Fe5 N6 Sn1 (space group #12)
functional: DFT (LDA)
net magnetization: 1.01 Bohr magnetons per atom

Cd2 S1 Se1 (space group #160), R3m-type order, 12% pairs of dissimilar atoms
functional: DFT-PBE
cell volume per atom: 27.9 A^3/atom

S3 Se1 Zn4 (space group #156)
functional: RPBE
formation energy: -0.75 eV atom⁻¹

Cs1 Na1 Nb1 Se2 (space group #156)
functional: PET-OMat-S (machine-learned potential)
bulk modulus: 24 GPa

RuCoAl2 (space group I41/amd)
functional: MACE-MPA-0 (machine-learned potential)
transverse wave speed c_T in a polycrystalline solid: 4.083 km/s
Debye temperature from elastic constants: 577.8 K

Ba2 O6 Pb1 Zr1 (space group #123)
functional: DFT-r2SCAN
m_e*: 0.29 mₑ

lanthanum cobaltite (space group #74), (010) in-plane biaxial strain of -1.5%
functional: DFT-PBEsol
maximum distance from Co to its first-shell neighbors: 1.951 angstrom
strain component in the direction normal to (010): 1.737 %

cesium strontium fluoride (space group #167)
functional: DFT-PBEsol
calculated band-gap energy: 6.41 eV

sulfur diiodide (space group #136)
functional: r2SCAN+D3(BJ)
volumetric mass density: 4.160 g/cc
mean nearest-neighbour distance: 2.691 angstrom
cell parameter a: 7.790 angstrom
lattice constant c: 3.761 angstrom
average distance from the S site to its 4 nearest neighbors: 2.691 angstrom

Ba4PbZr5O15 (space group Cmmm)
functional: DFT (LDA)
remark: doubtful: it includes the strain energy of another functional's geometry
formation energy: -3.50 eV atom⁻¹

titanium diselenide, 2D form, in the SnSe2 lattice
functional: DFT-HSE06
calculated band-gap energy: 1.07 eV

Ag2 Cu1 In1 (space group #123)
functional: MACE-MPA-0 (machine-learned potential)
remark: without LO-TO splitting
top zone-centre optical mode: 152 1/cm